First-principles data

We ran r2SCAN on a neutral Si vacancy in Ni2GeSi (P21/m) (Si-rich) (remark: ends as Ge on Si's site, 4.6 Å from a vacancy of Ge) and found that its E_f is 1.79 eV.

When trigonal Y3C2 (No. 164) is calculated with r²SCAN+rVV10, the density of states at the Fermi energy is 0.13 per eV per atom.

We ran HSE06 with spin–orbit coupling on positive charge carriers (holes) in monoclinic BaZrF6 (No. 14) (remark: The holes are so heavy that they may hop rather than move in bands, which the calculation assumes) and found that its Seebeck coefficient S at T = 300 K and doping concentration 1e+18 cm⁻³ is 759 uV/K, its Seebeck coefficient S at T = 300 K and doping concentration 1e+19 cm⁻³ is 561 uV/K, its Seebeck coefficient S at T = 300 K and doping concentration 1e+20 cm⁻³ is 364 uV/K and its Seebeck coefficient S at T = 300 K and doping concentration 1e+21 cm⁻³ is 178 uV/K.

When Pbca PdSe2(001) on Fd-3m Ge(100) is calculated with r²SCAN+rVV10, the interfacial dipole is -0.06 eV.

When Nb on Mo's site in Y6MoO12 (R-3) (in the growth that favours it most) is calculated with r²SCAN with HSE06 band edges, the defect formation energy at the valence band maximum (q = 0) is 1.09 eV and the defect formation energy at the valence band maximum (q = -1) is 1.99 eV.

When a Mo-on-Hf antisite defect in trigonal HfMo2O8 (No. 163) (Wyckoff position 2b at (0, 0, 0), most favourable chemical potential limit for the defect) is calculated with r²SCAN+rVV10 with HSE06 band edges, the formation energy ΔE_f with the Fermi level at the center of the bandgap is 0.32 eV.

When F replacing O in scheelite YNbO4 (optimal growth conditions for forming the defect) is calculated with r²SCAN with HSE06 band edges, the formation energy ΔE_f with the Fermi level at the center of the bandgap is -0.40 eV.

We ran r²SCAN+rVV10 with HSE06 band edges on a ZnSb(010)/BiS2(10-1) heterostructure (remark: this method missed its lab check) and found that its CBO (ZnSb − BiS2) is 0.01 eV.